Formula	Case	Functional	Clamped-ion piezoelectric constant e33 [C/m²]	Internal-strain part of the piezoelectric constant e33 [C/m²]	Clamped-ion elastic constant C33 [GPa]
polar orthorhombic (Pca21) Hf0.5Zr0.5O2 with Gd on 12.5% of the cation sites and F on 6.25% of the anion sites	stress-free, one quasi-random Hf14Zr14Gd4O60F4 cell, single domain, axis 1 the long one and 3 along the polarization as counted from fluorite	r2SCAN+rVV10	0.56	-1.99	412